First-principles data

crystal & symmetry & case & theory & remark & result \\
\hline
NaAuO₂(100) surface & Cmcm & 9.0 Å film & r2SCAN+D4 & - & ionization potential 4.8 eV \\
In₃Al₃NP₅ & P3m1 & - & r2SCAN meta-GGA & - & unit cell dimension a 3.912 Å; c-axis length 19.26 Å \\
Sc₅SiSe₄ & I4/m & - & DFT (PBEsol) & - & C33 219.5 GPa; C44 35.59 GPa; Poisson's ratio (Hill) 0.254; speed of sound (longitudinal, polycrystalline) 5.703 km s⁻¹; shear sound speed (polycrystalline) 3.274 km s⁻¹; θD from the mean sound velocity 400.9 K \\
ilmenite-type ZnGeO3 & R-3 & (10-11) surface, 8.2 Å film & rigid-ion Morse (force field) & - & E_surf 1.9 J/m^2 \\
TaNb₂CN₂ & P3m1 & neutral missing Nb atom (site 1 of 4), 48-atom cell & HSE06 hybrid DFT & - & DOS within ~0.4 eV of EF 0.240 states/eV per atom \\
In₃GaTeSe₃ & Pmn2₁ & - & GW (G0W0 from r2SCAN) & - & theoretical width of the largest electronic gap close to EF 1.236 eV; theoretical energy gap between occupied and unoccupied states 1.236 eV \\
BaSbO₃ & R-3 & - & DFT (PBEsol) & - & electron band mass 0.28 m₀ \\
Y₂MnSe₄ & I4₁/amd & In replacing Mn, 1 in 4 & HISS & doubtful: the moment doesn't fit the electron count, so bands are partly filled on this k-mesh & theoretical width of the largest electronic gap close to EF 1.278 eV; theoretical energy gap between occupied and unoccupied states 0.000 eV; total magnetization of the cell 14.5 μB; largest atomic spin magnetic moment 4.632 μB \\